According to DFT (PBEsol), ZnBiAsSe (R3m, rhombohedral) (on the lattice of ZnInAsSe) (remark: without LO-TO splitting) has a maximum zone-center phonon frequency (no LO-TO splitting) of 235 1/cm.
At the r2SCAN meta-GGA level, Na2HgTe2 (I4/mmm) (remark: without LO-TO splitting) shows a maximum zone-center phonon frequency (no LO-TO splitting) of 206 1/cm.
According to r2SCAN meta-GGA, CoAuBi3 (P2_1/m, monoclinic) has a mean atomic volume of 24.8 Å³/atom.
According to r2SCAN meta-GGA, Zr3Ag2AuAl3 (P-62m) (on the lattice of Zr3Rh2AuAl3) has a density of states within about 0.2 eV of the Fermi energy of 0.490 states/eV per atom.
According to HSE06 hybrid DFT, HgSnSeTe (P3m1, trigonal) has a density of states within about 0.4 eV of the Fermi energy of 0.162 states/eV per atom.
At the HSE06 hybrid DFT level, In3GaAlAs5 (Cm, monoclinic) shows a calculated VBM–CBM gap of 0.88 eV.
According to PET-OMat-S (machine-learned potential), InAl4P2Sb3 (R3m, rhombohedral) has a modulus of rigidity (Hill average) of 27.55 GPa, a VRH Young's modulus of 70.43 GPa, an elastic modulus C11 of 89.79 GPa, an elastic modulus C12 of 33.32 GPa, an elastic modulus C13 of 29.98 GPa and an elastic modulus C33 of 111.7 GPa.
According to HSE06 hybrid DFT, Pb5SSe4 (R3m, rhombohedral) (on the lattice of Hg5SSe4) has a calculated minimum direct band gap of 0.717 eV.
At the r2SCAN meta-GGA level, HfScAu8Zn2 (P-1, triclinic) (at 3 GPa) shows a mean atomic volume of 17.1 Å³/atom.
At the HISS level, W3Ni2 (C2/m) shows a K0 of 303 GPa.
At the PET-OMat-S+D3(BJ) (machine-learned potential) level, K2HfI6 (R-3, rhombohedral) shows an elastic modulus C44 of 4.11 GPa and a ν (Hill average) of 0.379.
At the DFT (PBEsol) level, FePt2Ni (P4/mmm) shows a mean atomic volume of 13.2 Å³/atom.
According to DFT (PBEsol), CoNi3Ga4Ge4 (I-42m) (-3.6% uniaxial strain along [110]) has a density of states within about 0.4 eV of the Fermi energy of 0.481 states/eV per atom, an E_strained − E_unstrained of 9.311 meV/atom and a stress along the uniaxial loading direction (positive for tension) of -5.696 GPa.
As measured, unstrained GaSe (ε, P-6m2) has a highest zone-centre phonon of 308 cm⁻¹ (298 K, A1' mode, Raman). At the r2SCAN+D3(BJ) level, delta-GaSe (P6_3mc, hexagonal) (-2% uniaxial strain along [1-100]) (remark: without LO-TO splitting) shows a maximum zone-center phonon frequency (no LO-TO splitting) of 313 1/cm.
At the DFT-LDA level, Rb2K2BeAsP (R3m) shows a mean atomic volume of 32.6 Å³/atom.
At the DFT (PBEsol) level, MgZn3Te4 (P-43m) (+1.5% biaxial strain in the (110) plane) (remark: without LO-TO splitting) shows a maximum zone-center phonon frequency (no LO-TO splitting) of 260 1/cm.